amorphous SiO2 with 4.1 OH/nm², reaction O-H* + (O)2InMe* → (O)3In* + CH4 (later ligand exchange; following O-H* + InMe3 → O-InMe2* + CH4 and then O-H* + O-InMe2* → (O)2InMe* + CH4; the grafted In is bonded to two O of the surface), A = 1.45 nm² per surface cell
functional: rev-vdW-DF2//r2SCAN+rVV10
remark: r2SCAN+rVV10 missed its lab check on barriers; may be largely strain; one patch of a glass that a learned potential made
E_act, measured from the start of the reaction coordinate: 1.39 eV
overall barrier height, largest energy difference between any state and a later, higher one, counting desorption: 1.43 eV

otherwise H-covered Si(001)-2×1, reaction SnH4(g) → SnH3* + H* (dissociative adsorption; SnH3 goes to the Ge atom and H to the Si atom) at the two atoms of one dimer (bare Si and bare Ge), 2.36 nm² cell
functional: ωB97M-V//r2SCAN+rVV10
remark: r2SCAN+rVV10 missed its lab check on barriers
activation barrier from the adsorbed state: 0.14 eV
energy of the transition state above the separated reactants: -0.59 eV
reverse reaction barrier: 2.03 eV
overall energy barrier (largest rise from any state to a later one): 0.14 eV